formula & symmetry & method & result \\
\hline
MnNi15Zn4 & P4/mmm & DFT (r2SCAN) & manganese 3d occupation number per atom 5.7; E$_{F}$-referenced center of mass of the occupied Mn 3d partial DOS -2.62 eV; nickel 3d occupation number per atom 8.9; E$_{F}$-referenced center of mass of the occupied Ni 3d partial DOS -1.93 eV; zinc 3d occupation number per atom 10; E$_{F}$-referenced center of mass of the occupied Zn 3d partial DOS -7.29 eV \\
Bi2Te2S & P21/m & r2SCAN+rVV10 & bismuth 6s occupation number per atom 2.0; DOS-weighted average of E − E$_{VBM}$ over occupied Bi 6s states -10.65 eV; bismuth 6p occupation number per atom 2.5; tellurium 5s occupation number per atom 1.9; DOS-weighted average of E − E$_{VBM}$ over occupied Te 5s states -10.50 eV; tellurium 5p occupation number per atom 4.4 \\
hexagonal Ca$_{3}$PtSn$_{3}$Ge$_{2}$ & P-62m & DFT (r2SCAN) & germanium 4s occupation number per atom 1.6; E$_{F}$-referenced center of mass of the occupied Ge 4s partial DOS -8.39 eV; germanium 4p occupation number per atom 3.5; E$_{F}$-referenced center of mass of the occupied Ge 4p partial DOS -2.55 eV \\
MgPt3Cu2 & Cmmm & DFT (r2SCAN) & platinum 5d occupation number per atom 9.2; E$_{F}$-referenced center of mass of the occupied Pt 5d partial DOS -2.99 eV; copper 3d occupation number per atom 9.7; E$_{F}$-referenced center of mass of the occupied Cu 3d partial DOS -2.33 eV \\
monoclinic BaBi(CO$_{3}$)$_{2}$ & C2/c & DFT (r2SCAN) & barium 5p occupation number per atom 6.0; E$_{F}$-referenced center of mass of the occupied Ba 5p partial DOS -12.82 eV; bismuth 6s occupation number per atom 1.9; E$_{F}$-referenced center of mass of the occupied Bi 6s partial DOS -10.80 eV; bismuth 6p occupation number per atom 1.8; E$_{F}$-referenced center of mass of the occupied Bi 6p partial DOS -3.64 eV \\
IrCuIn2 & Amm2 & DFT (r2SCAN) & indium 5p occupation number per atom 2.1; E$_{F}$-referenced center of mass of the occupied In 5p partial DOS -3.99 eV \\
rhombohedral In$_{2}$Sn$_{5}$ & R-3m & DFT (r2SCAN) & indium 5s occupation number per atom 1.4; E$_{F}$-referenced center of mass of the occupied In 5s partial DOS -4.42 eV; indium 5p occupation number per atom 1.6; E$_{F}$-referenced center of mass of the occupied In 5p partial DOS -4.00 eV; tin 5s occupation number per atom 1.7; E$_{F}$-referenced center of mass of the occupied Sn 5s partial DOS -6.49 eV \\
monoclinic ordered MoTe$_{1.5}$Se$_{0.5}$ & Pm & r2SCAN+rVV10 & molybdenum 4d occupation number per atom 5.3; E$_{F}$-referenced center of mass of the occupied Mo 4d partial DOS -2.86 eV; tellurium 5s occupation number per atom 1.8; E$_{F}$-referenced center of mass of the occupied Te 5s partial DOS -11.53 eV; tellurium 5p occupation number per atom 4.1; E$_{F}$-referenced center of mass of the occupied Te 5p partial DOS -3.21 eV \\
orthorhombic CsLiThSe$_{3}$ & Cmcm & r2SCAN+rVV10 & cesium 5p occupation number per atom 6.0; DOS-weighted average of E − E$_{VBM}$ over occupied Cs 5p states -7.38 eV; thorium 6d occupation number per atom 2.3; thorium 5f occupation number per atom 0.6; DOS-weighted average of E − E$_{VBM}$ over occupied Th 5f states -0.67 eV; selenium 4p occupation number per atom 4.8 \\
Ti3Nb2Ga2 & R-3m & DFT (r2SCAN) & titanium 3d occupation number per atom 2.8; E$_{F}$-referenced center of mass of the occupied Ti 3d partial DOS -1.39 eV; niobium 4d occupation number per atom 4.4; E$_{F}$-referenced center of mass of the occupied Nb 4d partial DOS -1.67 eV; gallium 4s occupation number per atom 1.2; E$_{F}$-referenced center of mass of the occupied Ga 4s partial DOS -6.80 eV \\
trigonal BaSiTeO$_{6}$ & P-31c & DFT (r2SCAN) & tellurium 5p occupation number per atom 1.3; DOS-weighted average of E − E$_{VBM}$ over occupied Te 5p states -4.84 eV; oxygen 2p occupation number per atom 5.1; DOS-weighted average of E − E$_{VBM}$ over occupied O 2p states -2.03 eV \\
orthorhombic BaAgGe$_{2}$ & Cmcm & DFT (r2SCAN) & germanium 4p occupation number per atom 3.2; E$_{F}$-referenced center of mass of the occupied Ge 4p partial DOS -2.36 eV \\
MgGaBi & F-43m & r2SCAN+rVV10 & gallium 4s occupation number per atom 1.8; DOS-weighted average of E − E$_{VBM}$ over occupied Ga 4s states -5.23 eV; gallium 4p occupation number per atom 1.9; bismuth 6s occupation number per atom 1.8; DOS-weighted average of E − E$_{VBM}$ over occupied Bi 6s states -10.80 eV; bismuth 6p occupation number per atom 3.8 \\
La4MgRu & F-43m & DFT (r2SCAN) & lanthanum 5d occupation number per atom 2.3; E$_{F}$-referenced center of mass of the occupied La 5d partial DOS -1.33 eV; lanthanum 4f occupation number per atom 0.1; E$_{F}$-referenced center of mass of the occupied La 4f partial DOS -1.23 eV; ruthenium 4d occupation number per atom 7.4; E$_{F}$-referenced center of mass of the occupied Ru 4d partial DOS -2.03 eV \\
monoclinic Al$_{2}$S$_{3}$ & Cc & DFT (r2SCAN) & aluminum 3p occupation number per atom 1.6; sulfur 3p occupation number per atom 4.7; DOS-weighted average of E − E$_{VBM}$ over occupied S 3p states -2.78 eV \\
TaNb2Te6 & C2/m & r2SCAN+rVV10 & tantalum 5d occupation number per atom 4.2; E$_{F}$-referenced center of mass of the occupied Ta 5d partial DOS -2.42 eV; niobium 4d occupation number per atom 4.3; E$_{F}$-referenced center of mass of the occupied Nb 4d partial DOS -2.46 eV; tellurium 5s occupation number per atom 1.8; E$_{F}$-referenced center of mass of the occupied Te 5s partial DOS -11.41 eV \\
monoclinic Li$_{4}$NiV$_{3}$(PO$_{4}$)$_{4}$ & Pm & r2SCAN+U & nickel 3d occupation number per atom 8.2; DOS-weighted average of E − E$_{VBM}$ over occupied Ni 3d states -4.98 eV; vanadium 3d occupation number per atom 3.5; DOS-weighted average of E − E$_{VBM}$ over occupied V 3d states -0.86 eV; phosphorus 3p occupation number per atom 1.1; DOS-weighted average of E − E$_{VBM}$ over occupied P 3p states -8.23 eV \\
monoclinic La$_{6}$As$_{3}$P$_{2}$Se & C2/m & r2SCAN+rVV10 & lanthanum 5d occupation number per atom 1.9; lanthanum 4f occupation number per atom 0.2; E$_{F}$-referenced center of mass of the occupied La 4f partial DOS -2.00 eV; arsenic 4s occupation number per atom 1.5; E$_{F}$-referenced center of mass of the occupied As 4s partial DOS -10.22 eV; arsenic 4p occupation number per atom 3.8 \\
triclinic C$_{32}$H$_{32}$N$_{2}$O$_{4}$S$_{4}$ & P-1 & r2SCAN+rVV10 & carbon 2p occupation number per atom 2.7; DOS-weighted average of E − E$_{VBM}$ over occupied C 2p states -5.24 eV; hydrogen 1s occupation number per atom 0.7; DOS-weighted average of E − E$_{VBM}$ over occupied H 1s states -5.33 eV; oxygen 2p occupation number per atom 4.6; DOS-weighted average of E − E$_{VBM}$ over occupied O 2p states -4.16 eV \\
RbMgInBr6 & P-31c & r2SCAN+rVV10 & rubidium 4p occupation number per atom 6.0; DOS-weighted average of E − E$_{VBM}$ over occupied Rb 4p states -8.91 eV; indium 5s occupation number per atom 0.9; DOS-weighted average of E − E$_{VBM}$ over occupied In 5s states -5.35 eV; indium 5p occupation number per atom 1.5; bromine 4p occupation number per atom 5.5 \\
monoclinic C$_{6}$H$_{4}$PbS$_{2}$ & P2$_{1}$/c & r2SCAN+rVV10 & lead 6s occupation number per atom 2.0; DOS-weighted average of E − E$_{VBM}$ over occupied Pb 6s states -7.34 eV; lead 6p occupation number per atom 1.5; carbon 2p occupation number per atom 3.1; hydrogen 1s occupation number per atom 0.7; DOS-weighted average of E − E$_{VBM}$ over occupied H 1s states -6.57 eV \\
orthorhombic Co$_{2}$PaOsO$_{8}$ & Cmmm & r2SCAN+U & cobalt 3d occupation number per atom 7.1; DOS-weighted average of E − E$_{VBM}$ over occupied Co 3d states -3.31 eV; protactinium 6d occupation number per atom 1.5; DOS-weighted average of E − E$_{VBM}$ over occupied Pa 6d states -4.51 eV; protactinium 5f occupation number per atom 1.6; DOS-weighted average of E − E$_{VBM}$ over occupied Pa 5f states -2.61 eV \\
tetragonal La$_{4}$NiZn$_{3}$ & P4/mmm & DFT (r2SCAN) & lanthanum 5d occupation number per atom 2.6; E$_{F}$-referenced center of mass of the occupied La 5d partial DOS -1.68 eV; lanthanum 4f occupation number per atom 0.2; E$_{F}$-referenced center of mass of the occupied La 4f partial DOS -1.04 eV; nickel 3d occupation number per atom 8.9; E$_{F}$-referenced center of mass of the occupied Ni 3d partial DOS -1.62 eV \\
monoclinic Na$_{3}$La$_{2}$NpTe$_{6}$ & C2/m & r2SCAN+rVV10 & lanthanum 5d occupation number per atom 1.8; lanthanum 4f occupation number per atom 0.2; DOS-weighted average of E − E$_{VBM}$ over occupied La 4f states -1.33 eV; neptunium 6d occupation number per atom 1.9; neptunium 5f occupation number per atom 4.2; DOS-weighted average of E − E$_{VBM}$ over occupied Np 5f states -0.42 eV \\